Formula & Space group & Functional & Remark & Result \\
\hline
hexagonal CsRbMn$_{2}$Br$_{6}$ & P$\bar{6}$m2, #187 & DFT (r2SCAN) & not the ground state & Hill-averaged shear modulus G$_{H}$ 4.11 GPa; Young's modulus (Voigt–Reuss–Hill average) 11.32 GPa; largest atomic spin magnetic moment 4.596 μB; energy of mixing ΔE$_{mix}$ (reference states: CsMnBr$_{3}$ and RbMnBr$_{3}$, both in space group P63/mmc) 1.003 meV/atom; Voigt-Reuss-Hill Poisson ratio ν$_{VRH}$ 0.378 \\
tetragonal Co$_{5}$Pt$_{4}$Ni$_{4}$ & I4/m, #87 & PET-OMat-S (machine-learned potential) & - & Hill-averaged shear modulus G$_{H}$ 91.99 GPa; Young's modulus (Voigt–Reuss–Hill average) 228.4 GPa; elastic stiffness c11 235.2 GPa; elastic stiffness c12 105.9 GPa; elastic stiffness c13 105.2 GPa; elastic stiffness c33 222.0 GPa \\
Sc2NbB6 & P6/mmm & PET-MAD-S 1.6 (machine-learned potential) & - & Hill-averaged shear modulus G$_{H}$ 190.1 GPa; Young's modulus (Voigt–Reuss–Hill average) 422.7 GPa; elastic stiffness c11 440.8 GPa; elastic stiffness c12 7.36 GPa; elastic stiffness c13 95.70 GPa; elastic stiffness c33 354.4 GPa \\
monoclinic FrRbK$_{2}$Br$_{4}$ & P2/m, #10 & PET-MAD-S 1.6 (machine-learned potential) & - & Hill-averaged shear modulus G$_{H}$ 7.02 GPa; Young's modulus (Voigt–Reuss–Hill average) 17.64 GPa; highest Γ-point phonon frequency of the simulation cell 122.3 cm⁻¹; Voigt-Reuss-Hill Poisson ratio ν$_{VRH}$ 0.256; isotropic aggregate V$_{P}$ 2.470 km s⁻¹; polycrystalline transverse sound velocity 1.414 km s⁻¹ \\
tetragonal CaMnRuSi$_{2}$ & I$\bar{4}$m2, #119 & PET-OMat-S (machine-learned potential) & - & Hill-averaged shear modulus G$_{H}$ 60.46 GPa; Young's modulus (Voigt–Reuss–Hill average) 152.1 GPa; elastic stiffness c11 172.8 GPa; elastic stiffness c12 60.57 GPa; elastic stiffness c13 78.55 GPa; elastic stiffness c33 160.1 GPa \\
tetragonal Ra$_{2}$TeF$_{2}$ & I4/mmm, #139 & DFT-PBEsol & - & Hill-averaged shear modulus G$_{H}$ 19.49 GPa; Young's modulus (Voigt–Reuss–Hill average) 50.30 GPa; elastic stiffness c11 76.32 GPa; elastic stiffness c12 18.96 GPa; elastic stiffness c13 27.56 GPa \\
monoclinic Cd$_{4}$Hg$_{2}$S$_{3}$Te$_{3}$ & Cm, #8 & PET-OMAD-S (machine-learned potential) & - & Hill-averaged shear modulus G$_{H}$ 11.72 GPa; Young's modulus (Voigt–Reuss–Hill average) 32.48 GPa; Voigt-Reuss-Hill Poisson ratio ν$_{VRH}$ 0.385; isotropic aggregate V$_{P}$ 3.161 km s⁻¹; polycrystalline transverse sound velocity 1.367 km s⁻¹; Θ$_{D}$ (elastic) 149.1 K \\
Rh4PdPt3O8 & R-3m & MACE-MPA-0 (machine-learned potential) & - & Hill-averaged shear modulus G$_{H}$ 40.21 GPa; Young's modulus (Voigt–Reuss–Hill average) 110.7 GPa; elastic stiffness c11 164.9 GPa; elastic stiffness c12 114.1 GPa; elastic stiffness c13 124.2 GPa; elastic stiffness c33 391.4 GPa \\
M'-LuTaO4 & P2/c & DFT-PBEsol & - & Hill-averaged shear modulus G$_{H}$ 70.90 GPa; Young's modulus (Voigt–Reuss–Hill average) 183.3 GPa; Voigt-Reuss-Hill Poisson ratio ν$_{VRH}$ 0.293; isotropic aggregate V$_{P}$ 4.959 km s⁻¹; polycrystalline transverse sound velocity 2.683 km s⁻¹; Θ$_{D}$ (elastic) 391.6 K \\
rhombohedral CoCu$_{5}$Sn$_{6}$ & R$\bar{3}$, #148 & PET-OMat-S (machine-learned potential) & - & Hill-averaged shear modulus G$_{H}$ 30.17 GPa; Young's modulus (Voigt–Reuss–Hill average) 80.63 GPa; elastic stiffness c11 114.7 GPa; elastic stiffness c12 75.30 GPa; elastic stiffness c13 57.71 GPa; elastic stiffness c33 128.8 GPa \\
ordered K$_{0.5}$Rb$_{1.5}$NaIrBr$_{6}$ & Cm & PET-MAD-S 1.6 (machine-learned potential) & - & Hill-averaged shear modulus G$_{H}$ 6.07 GPa; Young's modulus (Voigt–Reuss–Hill average) 15.30 GPa; highest Γ-point phonon frequency of the simulation cell 227.2 cm⁻¹; energy of mixing ΔE$_{mix}$ (reference states: Rb$_{2}$NaIrBr$_{6}$ and K$_{2}$NaIrBr$_{6}$, both in space group P$\bar{3}$m1) 0.042 meV/atom; Voigt-Reuss-Hill Poisson ratio ν$_{VRH}$ 0.259; isotropic aggregate V$_{P}$ 2.096 km s⁻¹ \\
HgZnSe2 & I-42d & DFT-PBEsol & - & Hill-averaged shear modulus G$_{H}$ 20.51 GPa; Young's modulus (Voigt–Reuss–Hill average) 55.02 GPa; elastic stiffness c11 74.72 GPa; elastic stiffness c12 50.23 GPa; elastic stiffness c13 49.59 GPa; elastic stiffness c33 72.27 GPa \\